Computed values

We ran PBE0-D3(BJ)//ωB97X-D3(BJ) on gaseous W(OH)3⁻ (triplet, anion of: trihydroxotungsten) (remark: the singlet is spin-contaminated, so the true gap is probably about twice this) and found that its ΔE(triplet → singlet) excluding zero-point energy is 0.43 eV.